Calculated properties

With r2SCAN+rVV10, we obtain for α-PbO2-type TiO2 with 1 Dy for Ti and 1 F for O in 16 formula units (lowest arrangement found, stress-free, space group P1) (remark: not checked against measurements; the α-PbO2-type cell's phonons weren't tested) a shortest unit-cell edge of 4.587 angstrom, a length of the second-longest cell vector of 4.929 angstrom, a longest unit-cell edge of 5.512 angstrom, a formula unit volume V_fu of 31.15 Å³ and a maximum ionic displacement relative to the ideal sites of 0.34 angstrom.